First-principles data

Crystal  Space group  Case  Functional  Remark  Result  lab value
Al1 Ga1 In2 Se6  R3m, rhombohedral  -0.75% [11-20] uniaxial strain  rev-vdW-DF2  -  hole effective mass mh* harmonically averaged over directions 0.671 m₀; total energy per atom referenced to zero strain 0.353 meV/atom; σ (uniaxial, tension positive) -0.547 GPa  -
87R-carborundum  R3m, rhombohedral  (11-20) plane strained biaxially by +2.4%  HLE16  -  theoretical minimum vertical band gap 3.685 eV  unstrained SiC (3C, F-43m): smallest direct gap 5.8 eV (X5v-X1c critical point transition, assigned with band calculation, reflectivity)
Ga1 Mn4 Nb4 Ni4 Tl3  P-43m, cubic  -  r2SCAN meta-GGA  not the ground state; doubtful  ΔEf 0.13 eV per atom  -
Al5 Sb3 Se3  Pmm2, orthorhombic  -  DFT (PBEsol)  -  theoretical band gap 0.62 eV  -
Sc2ZrPd  P4/mmm  -0.5% biaxial strain in the (001) plane  TASK  doubtful: the average over energy may be far from the value at the Fermi level itself, and can even change the other way  density of states within about 0.2 eV of the Fermi energy 0.996 states/eV per atom  -
Hf1 Ni3  Pmmn, orthorhombic  -  r2SCAN meta-GGA  -  volume 12.7 A^3/atom  -
Ga1 N1 Zr3  Cmcm, orthorhombic  +1% [001] uniaxial strain  PET-OMAD-S (machine-learned potential)  -  volume 16.8 A^3/atom  -
Eu3ScPt4  P4/mmm  -  DFT (PBEsol)  -  ΔEf -0.97 eV per atom  -
cubic perovskite SrTaO3  -  (110) plane strained biaxially by +1.5%  DFT (PBEsol)  -  volume 13.2 A^3/atom  -
ZrTi4Se10  P-3m1  -  DFT-LDA  -  density of states within about 0.4 eV of the Fermi energy 0.396 states/eV per atom  -
Cd2 K2 S1 Se1 Te1  Cm, monoclinic  (001) plane strained biaxially by -1.5%  r2SCAN meta-GGA  -  volume 31.2 A^3/atom  -
SbB4P5  R3m  -  PET-MAD-S 1.6 (machine-learned potential)  -  ΔEf -0.24 eV per atom  -